Calculated properties

At the DFT (r2SCAN) level, monoclinic In4Al2NSbAs4 (Pm) shows a crystallographic density Dx of 5.245 g/cm3, a mean NN distance of 2.427 Å, a unit cell dimension a of 7.188 Å, a lattice constant b of 4.107 Å, a lattice parameter c of 10.17 Å and a lattice angle β of the conventional cell of 90.10 °.

At the DFT-PBEsol level, KY2FeO6 (R-3) (remark: without LO-TO splitting) shows an ω_max(Γ) of 683 cm^-1.

According to PBEsol+D3(BJ), tetragonal strontium thioaluminate (I422) (-0.8% biaxial strain in the (110) plane) has a V/N of 21.7 Å³/atom.

According to PBEsol+U, scheelite-type SrMoO4 (I41/a) has an average ε∞ of 3.677, a directionally averaged long-wavelength refractive index of 1.918 and an extraordinary minus ordinary refractive index of 0.006. Experiment gives it a refractive index of 1.91 (at 589 nm).